Computed values

hybrid DFT (HSE06) gives nickel zirconium titanium sulfide (NiZrTiS<sub>4</sub>) in Cm, #8 a calculated minimum direct band gap of 0.57 eV.